First-principles data

Crystal	Symmetry	System	Method	Remark	Result
Sn on Nb's site in amorphous Ni60Nb40	-	mean over sites	r2SCAN meta-GGA	a learned potential made the glass	Bader charge of Sn -0.06 e; Bader volume of Sn 18.8 Å³; magnetic moment of Sn 0 μB; distance from Sn to its nearest atom 2.62 Å
zinc-blende Si0.5Ge0.5	-	complex formed by P substituting for Ge and P substituting for Si, an ordered alloy, charge +1, spin 1/2, about C3v symmetry, nucleus: Ge with 1 P at 2.38 Å and 3 Si at 2.39 to 2.41 Å, 2.38 Å from the atom with the most spin, mean of 3 alike	HSE06 hybrid DFT	-	net spin on the atom (in its Voronoi cell) 0.023 electrons; net p spin on the atom (in its PAW sphere) 0.004 electrons; net d spin on the atom (in its PAW sphere) 0.003 electrons
zinc-blende GaAs	F-43m	Be on Ga's site next to N on As's site, charge -1, C3v symmetry	PBEsol at r2SCAN's lattice	-	bond length N-Be (at the defect, 64-site cell, one k-point) 1.768 Å
clean aluminum (111) surface	-	ordered monolayer of the carboxylic acid C12H24O3 (R-COOH → RCOO* + ½ H2, R = 11-hydroxyundecyl)	rev-vdW-DF2	not checked against measurements; a thicker slab binds a little more weakly; a small difference, which magnifies errors	reaction energy per added molecule (on going from 3.63 to 4.15 per nm², negative if favourable) -2.6 eV; reaction energy per added molecule (on going from 4.15 to 4.84 per nm², negative if favourable) -2.7 eV
second intermediate for oxidative attack of aqueous H2O2 on the Ga-P bond of the GaP model cluster GaCl2(H2O)-PH2	-	3 further explicit waters, etchant at 1 mol/L, multistep oxidation; at this point: with the bond whole and a new group other than water on the metal	B3LYP-D4/C-PCM	-	Ga-P distance (bond to the leaving group) 2.540 Å
In-Ga-Zn oxide (amorphous, 3:2:1 metal atomic ratio)	-	In atom (bonded to 6 O at 2.12 to 2.30 Å), defect-free, melt-quenched sample 7	LAK on r2SCAN geometries	such values missed their lab check, which had only other elements; a learned potential made the glass	quadrupole coupling C_Q of ¹¹⁵In 167 MHz
amorphous ternary oxide containing indium and zinc in a mole ratio of 1 to 2	-	O atom (bonded to 1 In and 3 Zn; 3.02 Å from the defect) at an O vacancy holding two H (charge +2; as one H on metal and a hydroxyl; the missing O was bonded to 2 In and 2 Zn; nearest metals Zn at 1.9 Å, In at 2.4 Å, Zn at 2.7 Å, In at 2.7 Å and Zn at 3.1 Å)	r2SCAN meta-GGA	such values missed their lab check; a learned potential made the glass	quadrupole coupling C_Q of ¹⁷O 2.27 MHz; field-gradient asymmetry η 0.71
bare Mo(110) surface	-	surface Mo atom (bonded to 10 Mo, and to 2 Cl and W of the adsorbate; 0.2 Å above the adsorbate-free surface's top heavy atom) beside reacted WCl6 (split into Cl2W (on Mo) and 4 × Cl (on Mo)), surface concentration Γ = 0.89 nm⁻²	PBEsol ΔSCF on r2SCAN+rVV10 geometries	its lab check passed, but had no case like this; other products may be lower	core-level Mo 3d5/2 binding energy (from the Fermi level, calibrated to one measured line) 227.87 eV; core-level Mo 3d5/2 binding-energy shift (relative to the substrate's own line) -0.03 eV